Computed values

[PBEsol, with the gap widened to HSE06's] CuAlTe2 (P-4m2), carriers: electrons: electronic permittivity with the gap widened to HSE06's = 8.2, static permittivity with the gap widened to HSE06's = 9.8
[PBEsol, with the gap widened to HSE06's] Bi2O2Se (I4/mmm): electronic permittivity with the gap widened to HSE06's = 10.9, static permittivity with the gap widened to HSE06's = 215.9
[PBEsol, with the gap widened to HSE06's] TmMgAgAs2 (P3m1), carriers: holes (remark: 4f levels left out): electronic permittivity with the gap widened to HSE06's = 13.5, static permittivity with the gap widened to HSE06's = 23.8
[PBEsol, with the gap widened to HSE06's] Li2BaSiSe4 (I-42m), carriers: holes: electronic permittivity with the gap widened to HSE06's = 4.9, static permittivity with the gap widened to HSE06's = 9.1